Simulation summary

1. Hf2TaSe4Te2 in P3m1, trigonal, uniaxial ε_[1-100] = +1%, ε⊥ = 0: HSE06+D3(BJ) calculated band gap 0.00 eV
2. Ag2SnPbBr6 in Cm, monoclinic: HSE calculated band gap 3.31 eV